Simulation summary

[DFT (PBEsol)] Ge2STe (space group Cm), (010) facet, film 6.0 angstroms in thickness: mean NN distance = 2.484 Å, height difference between the highest and lowest nuclei in the film = 4.143 Å, shortest interatomic distance = 2.227 Å
[DFT (PBE)] TaSiC2 (space group P6_3mc), (11-20) facet, film 8.0 angstroms in thickness: mean NN distance = 1.913 Å, height difference between the highest and lowest nuclei in the film = 6.631 Å, shortest interatomic distance = 1.814 Å
[DFT (PBEsol)] Ga3Al2AsSb4 (space group Imm2), (100) facet, film 8.6 angstroms in thickness: mean NN distance = 2.589 Å, height difference between the highest and lowest nuclei in the film = 7.457 Å, shortest interatomic distance = 2.435 Å
[DFT (PBEsol)] CuPt-type InGaAs2, (11-20) facet, film 4.2 angstroms in thickness: mean NN distance = 2.453 Å, height difference between the highest and lowest nuclei in the film = 2.800 Å, shortest interatomic distance = 2.397 Å
[DFT (PBE)] CdMnSe2 (space group R3m), (11-20) surface, 8.6 Å film: mean NN distance = 2.534 Å, height difference between the highest and lowest nuclei in the film = 7.000 Å, shortest interatomic distance = 2.476 Å
[DFT (LDA)] Ti2Ag (space group I4/mmm), (001) surface, 11.9 Å film: mean NN distance = 2.786 Å, height difference between the highest and lowest nuclei in the film = 9.798 Å, shortest interatomic distance = 2.737 Å
[DFT (PBE)] Nb-Pt compound NbPt2 (space group Immm), (010) facet, film 6.0 angstroms in thickness: mean NN distance = 2.770 Å, height difference between the highest and lowest nuclei in the film = 3.898 Å, shortest interatomic distance = 2.727 Å
[PBE+D3(BJ)] HfZrSe4 (space group C2/m), sheet, 2 layers: mean NN distance = 2.673 Å, distance between the outermost atomic planes = 9.265 Å, average layer spacing d_avg = 6.079 Å